Simulation summary

crystal & space group & theory & result \\
\hline
C$_{30}$H$_{22}$Co$_{2}$N$_{4}$O$_{10}$ & No. 2 & r2SCAN+rVV10 & N 2p PDOS per atom integrated over occupied states 3.4; barycentre of the filled part of the N 2p band referenced to the valence band edge E$_{v}$ -5.18 eV; H 1s PDOS per atom integrated over occupied states 0.6; barycentre of the filled part of the H 1s band referenced to the valence band edge E$_{v}$ -6.87 eV; Co 3d PDOS per atom integrated over occupied states 7.2; barycentre of the filled part of the Co 3d band referenced to the valence band edge E$_{v}$ -1.99 eV \\
YAgGa & No. 44 & DFT-r2SCAN & Y 4d PDOS per atom integrated over occupied states 2.0; E$_{F}$-referenced center of mass of the occupied Y 4d partial DOS -2.36 eV; Ag 4d PDOS per atom integrated over occupied states 9.7; E$_{F}$-referenced center of mass of the occupied Ag 4d partial DOS -5.45 eV; Ga 4s PDOS per atom integrated over occupied states 1.2; E$_{F}$-referenced center of mass of the occupied Ga 4s partial DOS -6.64 eV \\
ammonium dihydrogen arsenate & No. 122 & DFT-r2SCAN & N 2p PDOS per atom integrated over occupied states 4.2; barycentre of the filled part of the N 2p band referenced to the valence band edge E$_{v}$ -6.51 eV; H 1s PDOS per atom integrated over occupied states 0.4; barycentre of the filled part of the H 1s band referenced to the valence band edge E$_{v}$ -6.44 eV; As 4s PDOS per atom integrated over occupied states 0.6; barycentre of the filled part of the As 4s band referenced to the valence band edge E$_{v}$ -8.23 eV \\
BaMnCuAs$_{2}$ & No. 119 & DFT-r2SCAN & Ba 5p PDOS per atom integrated over occupied states 6.0; E$_{F}$-referenced center of mass of the occupied Ba 5p partial DOS -13.89 eV; Mn 3d PDOS per atom integrated over occupied states 5.5; E$_{F}$-referenced center of mass of the occupied Mn 3d partial DOS -3.30 eV; Cu 3d PDOS per atom integrated over occupied states 9.7; E$_{F}$-referenced center of mass of the occupied Cu 3d partial DOS -2.95 eV \\
MoNiAs$_{2}$ & No. 194 & DFT-r2SCAN & As 4p PDOS per atom integrated over occupied states 3.5; E$_{F}$-referenced center of mass of the occupied As 4p partial DOS -4.61 eV \\
BaCdPH & No. 166 & DFT-r2SCAN & H 1s PDOS per atom integrated over occupied states 1.6; barycentre of the filled part of the H 1s band referenced to the valence band edge E$_{v}$ -3.33 eV \\
CsTlIn$_{2}$I$_{8}$ & No. 148 & r2SCAN+rVV10 & Cs 5p PDOS per atom integrated over occupied states 6.0; barycentre of the filled part of the Cs 5p band referenced to the valence band edge E$_{v}$ -7.48 eV; Tl 6s PDOS per atom integrated over occupied states 2.0; barycentre of the filled part of the Tl 6s band referenced to the valence band edge E$_{v}$ -3.71 eV; Tl 6p PDOS per atom integrated over occupied states 0.9; In 5s PDOS per atom integrated over occupied states 1.0 \\
MnAgAuGa & No. 115 & DFT-r2SCAN & Mn 3d PDOS per atom integrated over occupied states 5.5; E$_{F}$-referenced center of mass of the occupied Mn 3d partial DOS -3.56 eV; Ag 4d PDOS per atom integrated over occupied states 9.8; E$_{F}$-referenced center of mass of the occupied Ag 4d partial DOS -5.60 eV; Au 5d PDOS per atom integrated over occupied states 9.6; E$_{F}$-referenced center of mass of the occupied Au 5d partial DOS -5.41 eV \\